Calculated properties

| crystal | space group | case | functional | remark | result |
|---|---|---|---|---|---|
| gaseous Mo(cyclo[NSiH2NHSiH2])(N(CH3)2)3 | - | - | PW6B95-D3(BJ)//ωB97X-D3(BJ) | - | triplet energy relative to the singlet state 33.1 kJ/mol |
| unmodified platinum (111) | - | ordered monolayer of the carboxylic acid C5H10O2 (R-COOH → RCOO* + ½ H2, R = butyl) | BEEF-vdW on rev-vdW-DF2 geometries | not checked against measurements; a small difference, which magnifies errors | grafting energy per additional molecule between grafting densities of 3.75 and 4.28 nm⁻² (negative = favourable) -1.1 eV; grafting energy per additional molecule between grafting densities of 4.28 and 5.00 nm⁻² (negative = favourable) 0.2 eV |
| bulk CoO | Fm-3m | etch reaction CoO(s) + 2 CH3COOH(g) → Co(CH3COO)2(g) + H2O(g) | RPBE//r2SCAN+rVV10 | only r2SCAN+rVV10 has a lab check's verdict; another spin state is close in energy | overall reaction energy per removed atom 0.13 eV |
| reactant complex of the gas-phase protolysis Co(Me-amd)2 + HCl → Co(Me-amd)Cl + HMe-amd | - | quartet; HMe-amd: N,N'-dimethylacetamidine, Me-amd: N,N'-dimethylacetamidinate | PBE0-D3(BJ)//ωB97X-D3(BJ) | not checked against measurements | ΔH_298 with respect to the isolated reactants -43.3 kJ/mol |
| Q³ α-cristobalite SiO2(101) surface (4.9 SiOH nm⁻²) | - | band of the Si-O stretch of OH bonded to Si (mixed with the bend of OH bonded to Si; motion of the slab's own bonds; the lower in wavenumber of 2 such; one mode per cell) at the reacting site after the step Hf-O-H* + ZrCl4 → Hf-O-ZrCl3* + HCl (earlier: HfCl4 binds at O-H and loses Cl as HCl, then H2O replaces the grafted group's Cl with OH, releasing HCl (three times)), supercell cross-section 1.6 nm² | rev-vdW-DF2 | not checked against measurements; the product may have lower forms | infrared intensity per cell for polarization perpendicular to the surface 0.2 km/mol |
| Mo | Im-3m, cubic | ordered alloy formed by replacing 1 out of every 16 Mo atoms with Re, charge-neutral Mo15Re cell with Pm-3m symmetry, uniaxial tensile loading along [100], all other stress components relaxed to zero | r²SCAN | - | volumetric strain at a tensile strain of 13.8% 5.2 %; volumetric strain at a tensile strain of 15% 5.2 % |
| Al7BN8 | Cm, monoclinic | substitutional Ba on the B site (Ba_B), ordered alloy | r2SCAN with HSE06 band edges + a polaron self-interaction correction | not converged with the cell's size; such peaks were too low in GaN; this method missed its lab check on levels | luminescence peak if a centre of charge 0 captures an electron radiatively 3.09 eV |
| the reaction TiI4* → TiI3* + I* on Al-terminated Al3Ti(110) precovered with 5.7 C2H5 per nm² | - | 1.4 nm² cell | harmonic transition-state theory on rev-vdW-DF2 | this method missed its lab check on clean surfaces' barriers; the saddle has no imaginary mode on a rigid slab; the program warned about an electronic state; the layer rearranges into a higher form than its reference, and a lower one may exist; may be too fast, as any rise to the separated fragments isn't counted | 200 °C forward rate constant, log10(k/s⁻¹) 1.5; 300 °C forward rate constant, log10(k/s⁻¹) 3.4; 400 °C forward rate constant, log10(k/s⁻¹) 4.7; log10 of the reactive sticking probability at 300 °C, assuming no blocking by the layer -10.1 |
| a free-standing (112) film of 8 cation layers cut from tetragonal (P42/nmc) ZrO2 | - | indexed on a 3.6 × 3.6 × 5.2 Å cell, with 3 × (O replaced by NH) on each face per 37 Å² cell | HSE06 on r2SCAN+rVV10 geometries | not checked against measurements; the bare film is only metastable; sensitive to the arrangement of H | shift in bulk-based ionization potential from the bare-slab value (averaged over both surfaces) -1.61 eV |
| amorphous SiOCN with 11% H (modelled as Si40O40N18C10H14) | - | reaction Si-C + HBr → Si-Br + H-C of one molecule with one Si-C bond, lowest found in a search over such bonds | r2SCAN+rVV10 | this method missed its lab check on reaction energies; the glass is a bond-switching model | net reaction energy E_rxn (reference: molecule in vacuum and empty glass matrix, negative values favorable) -2.68 eV |
| 4H-SiC(11-20) dosed from the pristine state to 3.7 adsorbed HF per nm² | - | 1.07 nm^2 surface supercell | r2SCAN+rVV10 | - | mean Bader charge of added H bonded to 1 C 0.08 e; mean H-C bond distance for added H coordinated to 1 C 1.096 Å |
| gas-phase dissociative ionization e⁻ + BMe2(NiPr2) → BMe(NiPr2)⁺ + CH3 + 2 e⁻ | - | - | r2SCAN-D4//ωB97X-D3(BJ) | not checked against measurements | thermochemical threshold at 0 K 9.14 eV |
| the reaction Cu(hfac)(vtms)* → Cu(hfac)* + vtms* on Al/Cu-terminated θ-CuAl2(101) | - | hfac: hexafluoroacetylacetonate, vtms: vinyltrimethylsilane, SiC5H12 | harmonic transition-state theory on rev-vdW-DF2 | this method missed its lab check on barriers | 200 °C forward rate constant, log10(k/s⁻¹) 10.6; 300 °C forward rate constant, log10(k/s⁻¹) 11.0; 400 °C forward rate constant, log10(k/s⁻¹) 11.4; log10 kb (s⁻¹ per site, unit coverages) at 300 °C 3.8; reactive sticking coefficient at 300 °C (log10) 0.0 |
| SiO2 on (1-100) GaN | - | Si atom (bonded to 1 H at 1.44 Å and 3 O at 1.58 to 1.63 Å; bonded to the added H; 1.9 Å into the amorphous SiO2 from the interface) at an N vacancy with added 2 H (charge +1; 0.3 Å into the amorphous SiO2 from the interface) in a stack | r2SCAN ΔSCF on HSE06 geometries | atoms' shifts narrowly missed their lab check; one small model of the interface; atoms move off their sites; a lower structure may be missing; the frozen core made Si's shifts 12% too large in test molecules | Si 2p BE shift vs. the same atom without the defect 0.40 eV |
| cubic Y2O3 | Ia-3 | Al on Y's site next to a vacancy of O, charge +1, C1 symmetry, atom: the defect's Al, with 4 O as neighbours | r²SCAN | - | maximum eigenvalue of the atom's 3×3 on-site Hessian block (all other atoms frozen) 19.4 eV/Å²; on-site force constant along the intermediate principal axis (all other atoms fixed) 17.8 eV/Å²; smallest eigenvalue of the on-site force-constant matrix with all other atoms held fixed 15.2 eV/Å² |
| zinc-blende GaAs | F-43m, cubic | S–H defect pair (S_As–H_i), charge +1, spin 1/2, about C3v symmetry, nucleus: As with 4 Ga at 2.42 to 2.45 Å, 4.57 Å from the atom with the most spin, mean of 3 alike | DD-PBE0 on HSE06 geometries | this charge is never the stable one; the isotropic part lacks core polarization | A_iso(⁷⁵As) 19.0 MHz; ⁷⁵As anisotropic hyperfine constant b (A∥ = a + 2b) 14.3 MHz |
| a single Mn adatom at a close-packed step of Au(100) | - | - | r2SCAN+rVV10 | this method missed its lab check on metal adatoms | energy change on adsorbing a free atom at the step's foot (negative if bound) -3.750 eV |
| wurtzite AlN | P6_3mc, hexagonal | Ge–Mg defect pair (Ge_Al–Mg_Al), charge -1, spin 1/2, about C1 symmetry, nucleus: Al with 4 N at 1.84 to 1.90 Å, 3.22 Å from the atom with the most spin | r2SCAN on HSE06 geometries | this charge is never the stable one | ²⁷Al quadrupolar coupling constant -4.41 MHz; Voronoi atomic spin population ρ 0.014 electrons |
| (-111)-oriented monoclinic HfO2 after surface hydroxylation (2.3 × 10¹⁴ terminal and 2.3 × 10¹⁴ bridging OH groups/cm²) | - | O atom (in C6H14O3V; bonded to V) of the adsorbed product of the step O-H* + VO(OiPr)3 → O-VO(OiPr)2* + iPrOH, adsorbed at an areal density of 0.76/nm² | PBEsol ΔSCF on r2SCAN+rVV10 geometries | not checked against measurements; the product may have lower forms | core-level O 1s binding-energy shift (relative to O bonded to V in gaseous VO(OiPr)3) -0.85 eV |
| Ge(100)-(2×1), with one H on each dimer atom | - | C atom (in C6H14N; bonded to 3 H and C; one of 4 alike) of the adsorbed product of the step Ge-H* + SiH3(NiPr2) → Ge-NiPr2* + SiH4, coverage 0.78 per nm² | r2SCAN+rVV10 | the product may have lower forms | carbon–hydrogen bond length 1.09 Å; d(C–C) 1.53 Å; vertical distance above the highest heavy atom of the adsorbate-free surface 3.2 Å |
| galena (PbS) | Fm-3m | Nb on Pb's site | HSE | this method missed its lab check on levels | 0–0 transition energy for hole capture starting from charge state +2 0.55 eV; Franck-Condon shift dFC for capture of a hole by a center of charge +2 0.25 eV; average vibrational quantum for hole capture by a center of charge +2 31 meV; HR factor S, lower limit (h⁺ capture, charge state +2) 7.9; classical barrier for nonradiative hole capture in charge state +2 0.09 eV; emission maximum assuming radiative hole capture by a center of charge +2 0.30 eV |
| amorphous In-Ga-Zn oxide (In:Ga:Zn = 1:3:2) | - | Ga atom (with a share of the trapped electrons; neighbours O at 1.89, 1.89 and 1.94 Å; nearest metal Ga at 2.39 Å; 2.52 Å from the defect) at an O vacancy (charge 0; the missing O was bonded to 3 Ga; nearest metals Ga at 1.6 Å, Ga at 2.5 Å, Zn at 2.6 Å, Ga at 2.6 Å and Ga at 3.3 Å) | LAK ΔSCF on r2SCAN geometries | not checked against measurements; a learned potential made the glass | Ga 2p core-level binding energy shift relative to the Ga average in the defect-free film -0.11 eV |
| a Si dangling bond (backed by three Si) with added OH near the interface of SiO2 on Si0.75Ge0.25(001) strained to Si | - | 0.8 Å into the Si0.75Ge0.25 from interface 2 | HISS | one site in one model; shallow levels aren't counted; a lower structure may be missing; its depth differs with its charge | stable charge from the valence band maximum to the conduction band minimum of Si0.75Ge0.25 0.00 e |
| diffusion of the pair of substitutional Cl and a vacancy on Ru sites along the Σ5 (310)[001] symmetric tilt grain boundary in CsCl-type RuAl | - | - | RPBE | not checked against measurements | diffusion barrier along [001] 1.40 eV |
| TaN | P-6m2, hexagonal | decohesion between adjacent (01-12) planes, WC-type structure, cut between atomic planes 0.42 Å apart, with N outermost on one side and Ta on the other, reconstructed in a cell of 2.94 × 11.69 Å | RPBE on rescaled r2SCAN geometries | not checked against measurements | relaxed work of separation W_sep for the lowest-energy structure found with r2SCAN (both surfaces combined) 5.29 J m⁻² |
| amorphous In-Zn-O with In:Zn = 1:5 | - | O atom (neighbours Zn at 1.97 Å (which has 4 O), Zn at 2.02 Å (4 O), Zn at 2.02 Å (4 O), In at 2.14 Å (5 O)), defect-free quenched configuration #4, spectral broadening 1 eV, measured ZnO peak used as the energy calibration standard | LAK with a full core hole on r2SCAN geometries | not checked against measurements; a learned potential made the glass | O K-edge absorption cross section at the 1st of 3 peaks 0.99 Mb; peak absorption cross section at the oxygen K edge (2nd peak out of 3) 0.69 Mb; σ_abs at the 3rd of 3 O K-edge peaks 0.60 Mb |
| monoclinic Ga2O3 | - | Li–S defect pair (Li_Ga–S_O), energetically preferred configuration in each charge state | r²SCAN | not checked against measurements | lowest principal elastic dipole moment at charge 0 (positive sign: defect expands the lattice) 0.2 eV; P2 (q = 0), elastic dipole tensor eigenvalue with P1 ≤ P2 ≤ P3 (positive for expansion) 11.0 eV; maximum eigenvalue of the elastic dipole tensor Pij for q = 0 (positive = expansive) 13.3 eV |
| F/H-terminated GaN(10-10) (one F per surface Ga, one H per surface N) | - | etch step *GaF + *N + HF(g) + HF(g) → *GaF-F + *N-H + HF(g) (HF splitting its H-F bond over GaF and N, with a second HF as the proton's relay), supercell cross-section 0.99 nm² | rev-vdW-DF2//r2SCAN+rVV10 | not checked against measurements | co-adsorption energy of the two reactant molecules (negative if bound) -0.95 eV; overall reaction energy (isolated reactants to isolated products) 0.36 eV; final-state energy relative to the separated reactants (products still adsorbed) 0.08 eV; E_des of the gaseous product 0.28 eV |
| Sn(NMe2)4 adsorbed on bare Ni(111) | - | coverage 1.20 per nm², intact | r2SCAN+rVV10 | - | sum of the net atomic Bader charges over the adsorbate -0.36 e; adsorption-induced work function change -0.98 eV; modulus of the adsorbate's Hirshfeld-projected spin magnetic moment 0.11 Bohr magnetons |
| amorphous In-Ga-O with In:Ga = 1:2 | - | Ga atom (bonded to 4 O at 1.84 to 1.89 Å) (the higher in coupling of 2 such), quenched sample no. 4, free of defects | r²SCAN | such values missed their lab check; a learned potential made the glass | nuclear quadrupole coupling constant C_Q of ⁷¹Ga 22.8 MHz; EFG tensor asymmetry 0.73 |
| Ta2C | P-3m1, trigonal | substitutional Ge on the Ta site (Ge_Ta) | r²SCAN | - | QTAIM atomic charge q(Ge) -0.42 e; magnetic moment on the Ge atom 0 Bohr magnetons; Ω_rel -0.4 Å3; d_min(Ge-C) 2.58 Å; d_min(Ge-Ta) 2.69 Å |
| interstitially incorporated C close to where the SiO2 film meets the 4H-SiC(1-100) substrate | - | 0.6 Å into the amorphous SiO2 from interface 2, bonded to 1 C + 1 O at charge +2, bonded to 1 C + 2 Si at charge -2, Fermi level at the VBM of 4H-SiC, against graphite | HSE | one site in one model; not converged with the cell's size; not checked against measurements | defect formation energy in charge state -2 9.05 eV |